Computed values

Ti-Zn-Al compound Ti₂ZnAl₃ (Cmmm) by PET-MAD-S 1.6 (machine-learned potential) -> cell volume per atom 15.4 Å^3/atom
TiMo2NbC4 (P-1), neutral C vacancy (next to 3 Mo, 2 Nb and 1 Ti), 32-atom cell by r²SCAN -> electronic DOS in a window of about ±0.4 eV centered on the Fermi energy 0.305 states/eV per atom
YbZn₂As₂ (ytterbium zinc arsenide) (P3̄m1), (112̄0) facet, 8.3 Å thick film by HSE -> ionization potential 4.19 eV
FeCo4Ni (P3m1) by HSE (remark: doubtful: the run may have ended in a false, metastable or unconverged electronic or spin state) -> electronic DOS in a window of about ±0.2 eV centered on the Fermi energy 0.412 states/eV per atom, spin polarization near the Fermi level -51.43 %, largest atomic spin magnetic moment 3.030 Bohr magnetons